{"compound": "zinc-blende boron nitride", "system": "oxygen interstitial (O_i), +1 charge state with 1 unpaired e⁻", "method": "HSE06 (partly with r2SCAN force constants) + T-matrix", "remark": "not checked against measurements; the defect's scattering is probably a little low; a weak resonance can come from the cell's size; leaves out scattering by the defect's spin or reorientation; from a small supercell, whose images affect the defect strongly", "resonant phonon-scattering frequency [THz]": 10}
{"compound": "4H-SiC", "space_group": "P63mc", "system": "Co on C's site, 4H polytype, quasi-cubic (k) C site, charge -1, Co relaxed off the site, like an interstitial beside a vacancy", "method": "r2SCAN + T-matrix", "remark": "not checked against measurements; the defect's scattering is probably a little low; a weak resonance can come from the cell's size", "resonant phonon-scattering frequency [THz]": 5.2}
{"compound": "zinc-blende gallium arsenide", "space_group": "F-43m, cubic", "system": "hydrogen replacing arsenic (HAs), charge state -2, H relaxed off-center, resembling an interstitial–vacancy pair", "method": "PBEsol (partly with r2SCAN force constants) + T-matrix", "remark": "not checked against measurements; the defect's scattering is probably a little low; a weak resonance can come from the cell's size; from a small supercell, whose images affect the defect strongly; rough, as an atom is too loosely held to be harmonic; rough, as it relaxed to another structure than r2SCAN's; that move may be an artifact of one k-point; rough, as its distortion may be an artifact of one k-point", "resonant phonon-scattering frequency [THz]": 0.74}
{"compound": "diamond cubic silicon", "system": "boron interstitial (B_i), q = +1", "method": "PBEsol (partly with r2SCAN force constants) + T-matrix", "remark": "not checked against measurements; from a small supercell, whose images affect the defect strongly", "resonant phonon-scattering frequency [THz]": 6.5}
{"compound": "diamond (C)", "system": "Er on C's site, charge -1", "method": "PBEsol (partly with r2SCAN force constants) + T-matrix", "remark": "not checked against measurements; from a small supercell, whose images affect the defect strongly", "resonant phonon-scattering frequency [THz]": 2.7}
{"compound": "α-alumina", "space_group": "R-3c, rhombohedral", "system": "antimony replacing aluminum (SbAl), charge state q = 0", "method": "HSE06 (partly with r2SCAN force constants) + T-matrix", "remark": "not checked against measurements", "resonant phonon-scattering frequency [THz]": 3.9}
{"compound": "rock-salt magnesium oxide", "system": "zinc replacing magnesium (ZnMg), charge state q = 0", "method": "HSE06 (partly with r2SCAN force constants) + T-matrix", "remark": "not checked against measurements", "resonant phonon-scattering frequency [THz]": 5.0}
{"compound": "zinc-blende indium phosphide", "system": "arsenic replacing indium (AsIn), q = +2", "method": "HSE06 (partly with r2SCAN force constants) + T-matrix", "remark": "not checked against measurements; the defect's scattering is probably a little low; a weak resonance can come from the cell's size", "resonant phonon-scattering frequency [THz]": 3.0}
{"compound": "beta-silicon nitride", "system": "platinum replacing silicon (PtSi), relaxed off-site Pt configuration, -4 charge state", "method": "r2SCAN + T-matrix", "remark": "not checked against measurements; the defect's scattering is probably a little low; a weak resonance can come from the cell's size; this method makes the pure crystal's conductivity far too high", "resonant phonon-scattering frequency [THz]": 2.3}
{"compound": "2H-aluminum nitride", "system": "rhenium replacing aluminum (ReAl), defect charge +2, spin magnetic moment 2 μB", "method": "PBEsol (partly with r2SCAN force constants) + T-matrix", "remark": "not checked against measurements; the defect's scattering is probably a little low; a weak resonance can come from the cell's size; leaves out scattering by the defect's spin or reorientation", "resonant phonon-scattering frequency [THz]": 2.3}
{"compound": "cubic boron arsenide", "system": "zinc interstitial (Zn_i), q = +2", "method": "r2SCAN + T-matrix", "remark": "not checked against measurements", "resonant phonon-scattering frequency [THz]": 3.6}
{"compound": "c-boron phosphide", "system": "oxygen interstitial (O_i), charge state q = 0", "method": "HSE06 (partly with r2SCAN force constants) + T-matrix", "remark": "not checked against measurements; from a small supercell, whose images affect the defect strongly", "resonant phonon-scattering frequency [THz]": 3.8}
{"compound": "diamond-cubic Ge", "space_group": "Fd-3m", "system": "C on Ge's site, neutral", "method": "HSE06 (partly with r2SCAN force constants) + T-matrix", "remark": "not checked against measurements", "resonant phonon-scattering frequency [THz]": 3.9}
{"compound": "wurtzite GaN", "space_group": "P63mc", "system": "As on Ga's site, neutral", "method": "HSE06 (partly with r2SCAN force constants) + T-matrix", "remark": "not checked against measurements", "resonant phonon-scattering frequency [THz]": 3.2}
{"compound": "β-gallium oxide", "space_group": "C2/m, monoclinic", "system": "antimony replacing gallium (SbGa), Ga_oct site, q = 0", "method": "r2SCAN + T-matrix", "remark": "not checked against measurements", "resonant phonon-scattering frequency [THz]": 1.5}
{"compound": "zinc-blende GeSi", "space_group": "F-43m", "system": "Zn on Si's site, ordered model, charge -2", "method": "HSE06 (partly with r2SCAN force constants) + T-matrix", "remark": "not checked against measurements; the real, disordered material conducts heat much less well", "resonant phonon-scattering frequency [THz]": 2.3}